DFT results

* thermal ALD of Mo on Mo(321) from Mo((CH3)3CN)2(N(CH3)2)2, then HCOOH, doses: 10 Pa for 2 s then 100 Pa for 10 s, with 5 s purges: a mean-field microkinetic model on rev-vdW-DF2 (worse than guessing on published processes) (remark: this model missed its lab check; every site acts as a step edge in the model; the model has no sink for the precursor's carbon, so any that stays limits growth; saturation is unsure, as dense layers rebuild the surface; no growth of Mo, with solid C favoured; that may be false, as this functional puts deposition too far uphill) net Mo growth per cycle (100 °C) 0.00 atoms/nm²